Relaxed structures from a DFT study of interstitial Co in YAl3N4 (Cm)

They can include metastable forms and reference structures, such as a clean host or a free molecule. Learned potentials proposed many of the starting structures, and made any amorphous part.

A periodic cell (Al27CoN36Y9, atomic moments summing to 1 μB), relaxed in r2SCAN with forces of up to 0.32 eV/Å left:
73
Lattice="0 -9.8123 0 9.1326 0 5.0285 -8.6343 -4.9061 5.0669" pbc="T T T"
N 0.153 -8.21 1.236
N 0.155 -4.874 1.239
N 0.181 -1.637 1.273
Al 1.842 -8.191 2.018
Al 1.843 -4.891 2.022
Al 1.863 -1.633 2.068
Al -1.308 -8.203 2.366
Al -1.309 -4.886 2.367
Al -1.315 -1.637 2.374
N -1.252 -6.545 3.277
N -1.188 -9.827 3.362
N 4.693 -8.153 3.439
N -1.187 -3.26 3.36
N 4.692 -1.638 3.426
N 4.666 -4.933 3.461
N 1.248 -8.215 3.812
N 1.247 -4.872 3.82
N 1.304 -1.636 3.927
N -4.526 -13.021 3.966
N -4.543 -9.847 3.956
N -4.654 -6.529 4.014
Al 0.385 -6.542 4.269
Al -5.475 -11.438 4.448
Al 0.414 -9.817 4.392
Al 6.311 -8.17 4.428
Al 6.299 -4.916 4.435
Al 0.414 -3.268 4.39
Al 6.302 -1.637 4.418
Al -5.392 -8.312 4.67
Al -5.374 -4.74 4.694
Y -2.613 -13.037 5.022
Y -2.629 -9.857 5.014
Y 3.142 -8.149 4.999
Y 3.11 -4.976 5.038
Y -2.603 -6.548 5.053
Y 3.216 -1.652 5.054
N -0.379 -6.545 6.21
N -2.704 -8.237 6.348
N -2.693 -4.857 6.342
N -2.55 -11.442 6.424
N 3.383 -9.784 6.352
Co 1.42 -6.664 6.426
N 3.381 -3.326 6.365
N 6.034 -1.638 6.446
N -5.823 -11.446 6.47
N 0.096 -9.794 6.496
N 6.067 -8.201 6.454
N 3.446 -6.574 6.469
N 6.062 -4.892 6.458
N 0.102 -3.296 6.5
N -5.798 -8.188 6.569
N -5.787 -4.892 6.58
Al -0.841 -11.448 7.144
Al 5.088 -9.805 7.091
Al -0.981 -8.205 7.069
Al 5.224 -6.55 7.067
Al -0.968 -4.892 7.067
Al 5.091 -3.283 7.098
Al -4.055 -11.445 7.498
Al 1.93 -9.77 7.487
Al -4.083 -8.201 7.546
Al -4.07 -4.889 7.543
Al 1.931 -3.292 7.502
Al 2.781 -6.496 8.16
N 2.051 -11.434 8.428
N 2.196 -8.24 8.63
N 2.214 -4.786 8.669
N -1.467 -8.182 8.941
N -1.464 -4.908 8.937
N -1.411 -11.445 9.006
Y 0.542 -11.45 10.037
Y 0.493 -8.149 9.991
Y 0.493 -4.934 9.993

A periodic cell (Al27CoN36Y9, charge +1, atomic moments summing to 2 μB), relaxed in r2SCAN:
73
Lattice="0 -9.8123 0 9.1326 0 5.0285 -8.6343 -4.9061 5.0669" pbc="T T T"
Y -0.084 -9.802 0.057
Y -0.047 -6.608 0.054
N 0.16 -4.927 1.334
N 0.473 -8.22 1.355
N 0.169 -1.65 1.364
Al 2.182 -8.183 2.035
Co -2.235 -7.417 2.094
Al 1.865 -4.912 2.073
Al 1.882 -1.66 2.1
Al -1.291 -4.878 2.455
Al -1.291 -1.67 2.491
Al -0.302 -8.365 2.959
N 4.603 -8.176 3.278
N -1.078 -6.618 3.412
N 4.726 -4.886 3.423
N 4.745 -1.659 3.402
N -1.204 -3.303 3.468
N -0.982 -9.959 3.58
N -4.66 -9.783 3.928
N -4.665 -13.067 4.011
N 1.254 -8.219 4.024
N -4.738 -6.497 3.985
N 1.277 -4.919 3.959
N 1.378 -1.736 4.003
Al 6.219 -8.174 4.319
Al 6.326 -1.634 4.439
Al -5.539 -11.416 4.492
Al -5.554 -8.165 4.488
Al -5.585 -4.882 4.532
Al 6.315 -4.901 4.451
Al 0.406 -3.298 4.508
Al 0.475 -6.487 4.626
Al 0.528 -10.007 4.719
Y -2.683 -9.79 4.953
Y -2.731 -6.548 4.958
Y 3.206 -4.832 5.004
Y 3.298 -1.676 5.05
Y -2.721 -13.063 5.074
Y -8.628 -8.186 5.066
Y 3.28 -8.165 5.084
N 5.568 -8.199 6.186
N -2.571 -8.165 6.33
N -2.546 -4.942 6.337
N -2.543 -11.383 6.363
N 3.227 -9.854 6.372
N 3.172 -6.451 6.352
N -5.739 -11.386 6.508
N -5.816 -8.19 6.523
N 0.068 -6.537 6.546
N -5.733 -4.971 6.53
N 5.999 -4.888 6.541
N 0.09 -3.271 6.525
N 3.343 -3.277 6.452
N 6.021 -1.61 6.535
N 0.101 -9.831 6.605
Al 4.949 -9.827 7.091
Al -0.895 -8.18 7.143
Al -0.879 -4.902 7.135
Al -0.874 -11.445 7.159
Al 4.795 -6.374 7.168
Al 5.045 -3.241 7.182
Al -4.02 -11.384 7.464
Al -4.034 -8.183 7.469
Al 1.788 -6.515 7.544
Al -4.012 -4.965 7.462
Al 1.847 -3.265 7.543
Al 1.832 -9.825 7.556
N 1.956 -11.443 8.549
N 1.979 -8.165 8.487
N 1.915 -4.893 8.554
N -1.482 -14.696 8.978
N -1.472 -11.46 9.002
N -1.429 -8.175 9.01

A periodic cell (Al27CoN36Y9, charge +3), relaxed in HSE06 with forces of up to 0.10 eV/Å left:
73
Lattice="0 -9.8123 0 9.1326 0 5.0285 -8.6343 -4.9061 5.0669" pbc="T T T"
Y 0.022 -9.754 0.052
Y 0.021 -3.33 0.052
N 0.148 -1.636 1.31
N 0.218 -8.041 1.435
N 0.219 -5.043 1.434
N 2.718 -6.541 1.531
Al 2.057 -8.321 2.039
Al 2.057 -4.76 2.039
Al 1.861 -1.635 2.068
Al -1.408 -8.236 2.431
Al -1.408 -4.851 2.43
Al -1.357 -1.638 2.423
Co 0.681 -6.541 2.57
N -1.222 -9.816 3.412
N 4.678 -8.203 3.408
N -1.044 -6.544 3.405
N 4.677 -4.884 3.408
N -1.223 -3.272 3.412
N 4.747 -1.638 3.455
N 1.261 -8.051 3.892
N -4.602 -6.54 3.942
N 1.26 -5.03 3.891
N 1.292 -1.635 3.93
N -4.647 -9.815 3.968
N -4.647 -3.264 3.968
Al -5.542 -11.447 4.404
Al 0.37 -9.821 4.445
Al -5.505 -8.165 4.447
Al 6.297 -8.185 4.438
Al -5.505 -4.917 4.446
Al 6.297 -4.896 4.438
Al 0.369 -3.261 4.445
Al 6.35 -1.635 4.486
Al 0.433 -6.541 4.818
Y -2.72 -9.811 5.048
Y 3.207 -8.177 5.037
Y -2.654 -6.544 4.995
Y 3.207 -4.907 5.037
Y -2.72 -3.275 5.048
Y 3.227 -1.635 5.039
N -2.593 -11.449 6.374
N 3.345 -9.801 6.372
N -2.54 -8.146 6.366
N 3.32 -6.543 6.379
N -2.541 -4.941 6.367
N 3.345 -3.284 6.371
N 0.098 -9.798 6.471
N 6.024 -8.171 6.496
N -5.765 -8.114 6.496
N -5.765 -4.968 6.496
N 6.024 -4.911 6.496
N 0.099 -3.286 6.471
N 6.019 -1.635 6.501
N 0.105 -6.541 6.641
Al -0.874 -11.448 7.087
Al 5.044 -9.825 7.122
Al 5.034 -6.541 7.103
Al 5.043 -3.257 7.121
Al -0.868 -8.195 7.18
Al -0.869 -4.888 7.18
Al -4.004 -11.45 7.549
Al 1.867 -9.802 7.474
Al -3.983 -8.133 7.51
Al -3.983 -4.954 7.51
Al 1.867 -3.286 7.474
Al 1.895 -6.544 7.571
N 1.971 -11.45 8.447
N 1.977 -8.191 8.521
N 1.977 -4.898 8.521
N -1.397 -14.694 9.042
N -1.48 -11.445 8.964
N -1.397 -8.198 9.042
Y 0.447 -11.449 9.966

A periodic cell (Al27CoN36Y9, charge +2, net moment 1 μB), relaxed in HSE06:
73
Lattice="0 -9.8123 0 9.1326 0 5.0285 -8.6343 -4.9061 5.0669" pbc="T T T"
Y 0.013 -9.757 0.058
Y 0.012 -3.33 0.059
N 0.16 -1.637 1.314
N 0.208 -8.051 1.413
N 0.208 -5.037 1.413
Al 2.055 -8.261 2.007
Al 2.055 -4.821 2.009
Al 1.871 -1.635 2.067
Al -1.346 -1.638 2.423
Al -1.408 -8.199 2.46
Al -1.408 -4.889 2.46
Co 0.621 -6.543 2.586
N -1.213 -9.817 3.403
N 4.682 -8.184 3.418
N 4.682 -4.904 3.417
N -1.212 -3.271 3.403
N 4.741 -1.638 3.445
N -1.225 -6.543 3.512
N -4.624 -9.803 3.948
N 1.243 -8.059 3.901
N -4.66 -6.54 3.932
N 1.244 -5.018 3.903
N -4.623 -3.277 3.948
N 1.302 -1.634 3.929
N 7.229 -9.788 3.981
N 7.229 -3.292 3.981
Al -5.501 -11.447 4.428
Al 0.385 -9.81 4.431
Al -5.518 -8.177 4.44
Al 6.3 -8.175 4.449
Al -5.518 -4.904 4.439
Al 6.3 -4.906 4.448
Al 0.385 -3.271 4.431
Al 6.347 -1.635 4.482
Al 0.348 -6.539 4.801
Y -2.7 -9.804 5.04
Y 3.186 -8.166 5.026
Y 3.189 -4.919 5.028
Y -2.699 -3.281 5.04
Y 3.23 -1.635 5.04
Y -2.773 -6.544 5.074
N -2.55 -11.449 6.358
N 3.353 -9.793 6.361
N -2.536 -8.179 6.399
N 3.321 -6.543 6.381
N -2.537 -4.907 6.398
N 3.353 -3.291 6.361
N -5.756 -11.448 6.491
N 0.116 -9.799 6.477
N 6.027 -8.165 6.49
N -5.764 -8.134 6.498
N -5.764 -4.948 6.497
N 6.026 -4.916 6.49
N 0.116 -3.283 6.477
N 6.023 -1.635 6.493
N 0.105 -6.54 6.652
Al -0.852 -11.447 7.085
Al 5.054 -9.812 7.11
Al 5.038 -6.541 7.108
Al 5.054 -3.269 7.11
Al -0.859 -8.199 7.188
Al -0.86 -4.883 7.188
Al -3.987 -11.45 7.507
Al 1.88 -9.807 7.473
Al -3.989 -8.16 7.526
Al -3.99 -4.927 7.527
Al 1.88 -3.281 7.474
Al 1.896 -6.544 7.571
N 2.009 -11.45 8.447
N 1.968 -8.2 8.519
N 1.968 -4.888 8.518
N -1.464 -11.445 8.965
Y 0.47 -11.451 9.963

A periodic cell (Al27CoN36Y9, charge +1, net moment 2 μB), relaxed in HSE06:
73
Lattice="0 -9.8123 0 9.1326 0 5.0285 -8.6343 -4.9061 5.0669" pbc="T T T"
Y 0.076 -3.284 0.045
N -0.052 -5.003 1.3
N 0.012 -1.594 1.324
N 0.134 -8.171 1.402
Al 1.733 -1.621 2.045
Al 1.835 -8.203 2.137
Al 1.572 -5.072 2.112
Co 3.682 -4.023 2.089
Al -1.375 -11.441 2.513
Al -1.357 -8.186 2.499
Al -1.424 -4.938 2.502
N 4.836 -4.827 3.406
N -1.256 -9.821 3.506
N 4.714 -8.151 3.458
N -1.293 -6.558 3.515
N -1.234 -3.289 3.451
N 4.936 -1.502 3.571
N -4.687 -6.561 3.943
N 1.269 -1.66 3.916
N -4.674 -9.794 3.966
N 1.263 -8.186 3.996
N 1.201 -4.943 3.964
N -4.634 -3.268 3.972
N 7.185 -3.229 4.011
Al -5.63 -8.176 4.348
Al -5.528 -11.447 4.477
Al 0.385 -9.84 4.473
Al 6.326 -8.149 4.495
Al 0.343 -6.559 4.514
Al -5.52 -4.904 4.465
Al 0.371 -3.279 4.472
Al 6.398 -4.961 4.615
Al 6.448 -1.438 4.709
Y 3.241 -1.658 4.948
Y 3.194 -4.901 4.956
Y -8.55 -14.679 5.077
Y -2.705 -13.076 5.058
Y -2.748 -9.748 5.106
Y 3.201 -8.195 5.063
Y -2.792 -6.553 5.109
N -6.29 -8.157 6.21
N 3.377 -9.872 6.345
N 3.376 -6.507 6.325
N 3.349 -3.282 6.316
N -2.556 -11.427 6.384
N -2.242 -8.135 6.407
N -2.546 -4.895 6.413
N 0.185 -9.873 6.492
N 6.013 -8.174 6.513
N 0.192 -6.473 6.513
N 5.986 -4.909 6.534
N 0.104 -3.256 6.509
N -5.849 -11.46 6.57
N 6.022 -11.426 6.594
N -5.827 -4.931 6.56
Al -0.849 -11.44 7.126
Al 5.046 -9.811 7.148
Al -0.528 -8.17 7.081
Al 5.044 -6.547 7.126
Al 5.026 -3.266 7.132
Al -0.832 -4.88 7.154
Al -4 -11.48 7.514
Al 1.905 -9.878 7.45
Al 1.912 -6.488 7.452
Al -4.001 -4.88 7.548
Al 1.89 -3.269 7.46
Al -3 -7.992 8.017
N 1.888 -8.183 8.335
N 2.014 -11.47 8.48
N 2.028 -4.887 8.461
N -1.434 -11.434 9.014
N -1.332 -14.616 9.058
Y 0.491 -11.525 10.054

A periodic cell (Al27CoN36Y9, net moment 1 μB), relaxed in HSE06:
73
Lattice="0 -9.8123 0 9.1326 0 5.0285 -8.6343 -4.9061 5.0669" pbc="T T T"
N 0.149 -8.16 1.224
N 0.181 -4.936 1.234
N 0.171 -1.551 1.245
Al 1.827 -8.17 2.042
Al 1.845 -4.901 2.041
Al 1.835 -1.618 2.063
Al -1.307 -8.185 2.373
Al -1.274 -4.965 2.369
Al -1.291 -1.565 2.367
N -1.315 -3.266 3.248
N -1.196 -9.787 3.399
N 4.685 -8.161 3.41
N -1.164 -6.567 3.38
N 4.619 -4.878 3.472
N 4.64 -1.624 3.493
N 1.3 -8.168 3.913
N 7.087 -6.49 3.924
N 1.242 -4.88 3.883
N 1.24 -1.638 3.901
N -4.609 -9.829 3.95
N -4.516 -6.656 3.979
N -4.642 -3.326 3.99
Al 0.298 -3.263 4.317
Al 0.391 -9.797 4.432
Al 6.292 -8.161 4.426
Al 0.416 -6.537 4.414
Al 6.296 -1.603 4.443
Al -5.502 -8.215 4.475
Al 6.26 -4.879 4.47
Al -5.44 -11.4 4.594
Al -5.367 -5.097 4.687
Y -2.689 -9.726 5.01
Y 3.218 -8.218 5.015
Y -2.607 -6.573 5.029
Y -2.612 -13.058 5.079
Y 3.127 -4.912 5.072
Y 3.128 -1.74 5.102
N -0.374 -3.274 6.139
N -2.733 -11.346 6.341
N 3.368 -9.86 6.353
N -2.594 -8.153 6.437
N 3.394 -6.583 6.359
N -2.702 -4.945 6.354
N 3.741 -3.352 6.351
N -5.832 -11.441 6.529
N 0.055 -9.743 6.477
N -5.833 -8.169 6.497
N 6.036 -8.2 6.462
N 0.104 -6.503 6.514
N 6.138 -4.987 6.475
N 6.119 -1.576 6.457
N -5.81 -4.92 6.58
Al -1.062 -11.325 7.125
Al 5.08 -9.833 7.09
Al 5.109 -6.576 7.104
Al -0.963 -4.889 7.062
Al 5.422 -3.292 7.065
Co 0.94 -12.419 7.23
Al -0.88 -8.136 7.153
Al -4.112 -11.412 7.531
Al 1.89 -9.837 7.461
Al -4.084 -8.154 7.531
Al 1.941 -6.593 7.501
Al -4.088 -4.919 7.545
Al 2.897 -3.459 7.931
N 2.154 -11.532 8.464
N 2.012 -8.235 8.466
N 2.269 -5.085 8.592
N -1.454 -4.881 8.937
N -1.447 -8.155 9.02
Y 0.465 -11.446 9.94
Y 0.546 -4.863 9.921
Y 0.502 -8.153 10.073

A periodic cell (Al27CoN36Y9, charge -1), relaxed in HSE06 with forces of up to 0.16 eV/Å left:
73
Lattice="0 -9.8123 0 9.1326 0 5.0285 -8.6343 -4.9061 5.0669" pbc="T T T"
Y 0.049 -3.33 0.037
N 0.056 -8.241 1.398
N 0.176 -5.008 1.353
N 0.148 -1.665 1.365
N 2.772 -9.818 2.054
N 2.774 -6.708 2.129
Al 1.835 -5.002 2.202
Al 1.812 -1.661 2.209
Al 1.651 -8.281 2.341
Al -1.383 -8.2 2.525
Al -1.338 -4.952 2.452
Al -1.359 -1.648 2.469
Al 4.633 -9.811 2.557
N -1.28 -3.308 3.425
N -1.337 -9.868 3.514
N -1.296 -6.54 3.491
N 4.832 -4.93 3.46
N 4.814 -1.69 3.466
N 4.931 -8.216 3.558
N -4.65 -9.667 3.753
N -4.576 -3.222 3.751
Al -5.506 -11.33 3.885
N -4.68 -6.479 3.879
N 1.18 -11.499 4.045
N 1.212 -4.912 4.035
Al -5.52 -4.805 4.03
N 1.06 -8.216 4.131
Al -5.557 -8.123 4.367
Al 6.49 -8.177 4.538
Al 0.297 -6.543 4.549
Al 6.431 -4.939 4.468
Al 0.315 -3.303 4.497
Al 6.405 -1.647 4.468
Al 0.266 -9.859 4.565
Y 3.169 -8.126 4.834
Y 3.202 -11.393 4.945
Y 3.231 -4.912 4.949
Y -2.745 -13.076 5.115
Y -8.35 -11.539 5.059
Y -2.879 -9.892 5.091
Y -2.804 -6.539 5.077
Y -8.475 -4.938 5.075
Co -5.362 -12.655 5.626
N 3.353 -9.713 6.244
N 3.35 -6.562 6.295
N 3.386 -3.254 6.264
N -2.586 -8.211 6.358
N -2.575 -4.932 6.43
N 6.055 -4.917 6.448
N 6.043 -1.603 6.445
N -2.496 -11.462 6.468
N 0.049 -9.792 6.523
N 6.08 -8.138 6.499
N 0.045 -6.546 6.526
N 0.04 -3.296 6.48
N -5.819 -8.223 6.577
Al 5.082 -9.709 6.976
Al 5.069 -6.551 7.035
Al 5.132 -3.26 6.972
Al -0.892 -8.186 7.136
Al -0.803 -11.441 7.191
Al -0.869 -4.918 7.17
Al 1.821 -9.714 7.327
Al 1.811 -3.253 7.285
Al 1.827 -6.552 7.378
Al -3.998 -8.208 7.548
Al -3.946 -11.53 7.631
N 1.933 -11.39 8.154
N 1.942 -4.875 8.281
N 1.95 -8.139 8.434
N -1.35 -8.191 9.02
N -1.226 -11.453 9.084
N -1.285 -4.933 9.061

A periodic cell (Al27CoN36Y9, charge -1, net moment 2 μB), relaxed in HSE06 with forces of up to 0.14 eV/Å left:
73
Lattice="0 -9.8123 0 9.1326 0 5.0285 -8.6343 -4.9061 5.0669" pbc="T T T"
Y 0.075 -3.292 0.042
N 0.192 -4.994 1.338
N 0.183 -1.597 1.342
N 0.014 -8.208 1.429
N 2.779 -9.757 2.239
N 2.799 -6.655 2.229
Al 1.827 -4.966 2.225
Al 1.818 -1.619 2.23
Al 1.554 -8.259 2.436
Al -1.329 -4.953 2.435
Al -1.333 -1.617 2.441
Al -1.42 -8.19 2.542
Al 4.669 -9.796 2.609
Al 4.722 -6.583 2.633
N -1.246 -3.289 3.375
N -1.335 -9.862 3.517
N -1.321 -6.519 3.506
N 4.862 -4.892 3.478
N 4.86 -1.674 3.475
N 4.966 -8.193 3.581
N -4.463 -3.252 3.657
N -4.697 -9.792 3.809
N -4.703 -6.502 3.849
Al -5.542 -11.502 3.856
Al -5.543 -4.778 3.938
N 1.196 -4.9 4.047
N 1.173 -11.481 4.054
N 1.02 -8.192 4.199
Al -5.566 -8.161 4.347
Al 6.458 -4.928 4.47
Al 0.319 -3.287 4.477
Al 6.451 -1.625 4.468
Al 0.252 -9.86 4.589
Al 6.517 -8.182 4.564
Al 0.265 -6.517 4.577
Y 3.171 -8.164 4.814
Y 3.231 -4.939 4.937
Y 3.215 -1.584 4.919
Y -8.352 -11.541 5.05
Y -8.375 -4.864 5.049
Y -2.87 -9.861 5.086
Y -2.846 -6.511 5.08
Y -2.689 -3.276 5.051
Co -5.501 -12.819 5.842
N 3.402 -3.26 6.227
N 3.353 -9.743 6.25
N 3.356 -6.597 6.265
N -2.557 -11.469 6.435
N -2.588 -8.187 6.355
N -2.588 -4.898 6.429
N 6.08 -4.942 6.419
N -0.006 -3.282 6.435
N 6.079 -1.596 6.421
N 0.02 -9.805 6.532
N 6.06 -8.167 6.528
N 0.019 -6.546 6.528
N -5.815 -8.196 6.607
Al 5.182 -3.268 6.889
Al 5.068 -9.757 6.998
Al 5.063 -6.571 7.021
Al -0.895 -8.179 7.135
Al -0.841 -11.451 7.175
Al -0.865 -4.909 7.171
Al 1.779 -3.27 7.208
Al 1.814 -9.752 7.32
Al 1.82 -6.579 7.336
Al -3.979 -8.187 7.562
N 1.906 -11.438 8.117
N 1.927 -4.894 8.15
N 1.947 -8.168 8.412
N -1.322 -8.182 9.022
N -1.234 -11.453 9.066
N -1.239 -4.913 9.064

A periodic cell (Al27CoN36Y9, charge +3), relaxed in DD-RSH-CAM with forces of up to 0.16 eV/Å left:
73
Lattice="0 -9.8123 0 9.1326 0 5.0285 -8.6343 -4.9061 5.0669" pbc="T T T"
Y 0.021 -9.754 0.049
Y 0.02 -3.332 0.048
N 0.148 -1.637 1.305
N 0.214 -8.04 1.427
N 0.213 -5.045 1.427
N 2.713 -6.542 1.554
Al 2.048 -8.32 2.036
Al 2.047 -4.764 2.037
Al 1.856 -1.636 2.069
Al -1.403 -8.233 2.434
Al -1.403 -4.85 2.435
Al -1.351 -1.635 2.424
Co 0.672 -6.542 2.575
N -1.218 -9.815 3.413
N 4.685 -8.2 3.415
N -1.052 -6.542 3.416
N 4.685 -4.884 3.414
N -1.217 -3.268 3.413
N 4.748 -1.636 3.455
N 1.267 -8.043 3.895
N -4.612 -6.541 3.944
N 1.266 -5.039 3.894
N 1.295 -1.635 3.931
N -4.647 -9.817 3.969
N -4.647 -3.264 3.969
Al -5.545 -11.447 4.39
Al 0.371 -9.819 4.441
Al -5.509 -8.169 4.444
Al 6.303 -8.186 4.436
Al -5.509 -4.915 4.443
Al 6.303 -4.897 4.435
Al 0.371 -3.264 4.442
Al 6.346 -1.635 4.484
Al 0.422 -6.541 4.82
Y -2.718 -9.801 5.046
Y 3.208 -8.179 5.037
Y -2.663 -6.543 4.994
Y 3.208 -4.906 5.036
Y -2.718 -3.286 5.045
Y 3.227 -1.638 5.037
N -2.594 -11.45 6.365
N 3.35 -9.801 6.37
N -2.545 -8.144 6.367
N 3.321 -6.543 6.376
N -2.544 -4.943 6.368
N 3.351 -3.285 6.37
N 0.098 -9.798 6.474
N 6.026 -8.169 6.5
N -5.773 -8.119 6.503
N -5.773 -4.965 6.502
N 6.026 -4.915 6.5
N 0.097 -3.285 6.474
N 6.017 -1.635 6.504
N 0.104 -6.542 6.64
Al -0.881 -11.447 7.086
Al 5.045 -9.821 7.123
Al 5.031 -6.541 7.107
Al 5.046 -3.261 7.123
Al -0.874 -8.196 7.176
Al -0.874 -4.888 7.176
Al 1.874 -9.798 7.471
Al -3.98 -8.135 7.515
Al -3.98 -4.95 7.515
Al 1.874 -3.287 7.47
Al -3.993 -11.448 7.552
Al 1.9 -6.542 7.569
N 1.976 -11.449 8.438
N 1.977 -8.188 8.521
N 1.978 -4.896 8.521
N -1.396 -14.697 9.038
N -1.474 -11.447 8.966
N -1.397 -8.196 9.038
Y 0.455 -11.449 9.959

A periodic cell (Al27CoN36Y9, charge +2, net moment 1 μB), relaxed in DD-RSH-CAM with forces of up to 0.12 eV/Å left:
73
Lattice="0 -9.8123 0 9.1326 0 5.0285 -8.6343 -4.9061 5.0669" pbc="T T T"
Y 0.009 -9.772 0.037
Y 0.009 -3.322 0.042
N 0.16 -1.64 1.316
N 0.198 -8.078 1.387
N 0.204 -5.02 1.392
Al 2.039 -8.29 2.006
Al 2.044 -4.791 2.013
Al 1.867 -1.634 2.067
Al -1.339 -1.639 2.428
Al -1.403 -8.214 2.451
Al -1.402 -4.878 2.454
Co 0.64 -6.544 2.58
N -1.21 -9.82 3.41
N 4.689 -8.187 3.416
N 4.689 -4.899 3.415
N -1.209 -3.27 3.411
N 4.74 -1.637 3.446
N -1.206 -6.547 3.502
N 1.253 -8.075 3.918
N -4.652 -6.539 3.93
N 1.257 -4.998 3.923
N 1.303 -1.632 3.928
N -4.626 -9.804 3.955
N -4.626 -3.274 3.955
Al -5.506 -11.446 4.435
Al 0.384 -9.813 4.438
Al -5.516 -8.173 4.435
Al 6.301 -8.176 4.447
Al -5.515 -4.907 4.435
Al 6.301 -4.903 4.446
Al 0.385 -3.265 4.439
Al 6.339 -1.634 4.482
Al 0.363 -6.537 4.808
Y -2.7 -9.804 5.041
Y 3.197 -8.168 5.027
Y 3.202 -4.917 5.03
Y -2.7 -3.279 5.042
Y 3.229 -1.635 5.039
Y -2.763 -6.544 5.062
N -2.566 -11.448 6.36
N 3.351 -9.797 6.361
N -2.537 -8.174 6.392
N 3.328 -6.544 6.378
N -2.539 -4.911 6.391
N 3.35 -3.286 6.362
N -5.792 -11.446 6.518
N 0.109 -9.801 6.489
N 6.023 -8.171 6.495
N -5.764 -8.128 6.5
N -5.764 -4.954 6.499
N 6.024 -4.911 6.496
N 0.109 -3.279 6.489
N 6.024 -1.635 6.501
N 0.105 -6.539 6.651
Al -0.868 -11.446 7.087
Al 5.046 -9.816 7.114
Al 5.04 -6.541 7.108
Al 5.046 -3.265 7.114
Al -0.866 -8.196 7.185
Al -0.868 -4.884 7.185
Al -3.997 -11.45 7.513
Al 1.883 -9.808 7.474
Al -3.982 -8.157 7.525
Al -3.983 -4.929 7.525
Al 1.883 -3.279 7.475
Al 1.905 -6.544 7.562
N 2.012 -11.449 8.451
N 1.978 -8.197 8.513
N 1.98 -4.891 8.511
N -1.411 -14.697 9.042
N -1.467 -11.444 8.968
N -1.41 -8.194 9.043
Y 0.468 -11.454 9.957

A periodic cell (Al27CoN36Y9, charge +1, net moment 2 μB), relaxed in DD-RSH-CAM with forces of up to 0.22 eV/Å left:
73
Lattice="0 -9.8123 0 9.1326 0 5.0285 -8.6343 -4.9061 5.0669" pbc="T T T"
Y 0.078 -3.287 0.045
N -0.06 -5.007 1.301
N 0.005 -1.591 1.321
N 0.135 -8.17 1.399
Al 1.725 -1.624 2.044
Al 1.834 -8.2 2.136
Al 1.566 -5.06 2.108
Co 3.692 -4.003 2.093
Al -1.376 -11.434 2.511
Al -1.351 -8.181 2.499
Al -1.425 -4.938 2.503
N 4.849 -4.829 3.429
N -1.241 -3.284 3.449
N -1.253 -9.816 3.508
N 4.722 -8.153 3.459
N -1.291 -6.557 3.521
N 4.938 -1.515 3.568
N 1.269 -1.664 3.917
N -4.67 -9.79 3.969
N 1.264 -8.188 3.995
N -4.686 -6.562 3.95
N 1.202 -4.939 3.961
N -4.636 -3.266 3.973
N 7.188 -3.232 4.021
Al -5.638 -8.176 4.35
Al -5.53 -11.444 4.471
Al 0.388 -9.842 4.465
Al 6.329 -8.153 4.494
Al 0.347 -6.558 4.508
Al -5.52 -4.905 4.46
Al 0.363 -3.28 4.464
Al 6.403 -4.97 4.623
Al 6.446 -1.439 4.708
Y 3.241 -1.648 4.944
Y 3.196 -4.91 4.954
Y -8.549 -14.673 5.077
Y -2.71 -13.08 5.056
Y -2.746 -9.759 5.104
Y 3.2 -8.191 5.055
Y -2.79 -6.551 5.112
N -6.316 -8.158 6.202
N 3.377 -9.867 6.338
N 3.377 -6.508 6.323
N 3.351 -3.278 6.31
N -2.557 -11.431 6.383
N -2.25 -8.143 6.41
N -2.543 -4.898 6.409
N 0.183 -9.873 6.491
N 6.011 -8.172 6.518
N 0.189 -6.479 6.511
N 5.982 -4.91 6.543
N 0.105 -3.259 6.513
N -5.852 -11.453 6.574
N 6.018 -11.423 6.593
N -5.83 -4.931 6.562
Al -0.853 -11.443 7.125
Al 5.04 -9.808 7.148
Al -0.533 -8.174 7.073
Al 5.037 -6.545 7.132
Al 5.021 -3.264 7.135
Al -0.835 -4.882 7.154
Al 1.908 -9.871 7.445
Al 1.914 -6.489 7.447
Al -3.988 -11.475 7.524
Al -3.99 -4.884 7.549
Al 1.899 -3.266 7.459
Al -2.98 -8.007 8.031
N 1.889 -8.179 8.331
N 2.014 -11.463 8.475
N 2.028 -4.887 8.459
N -1.431 -11.441 9.017
N -1.333 -14.62 9.061
Y 0.495 -11.528 10.052
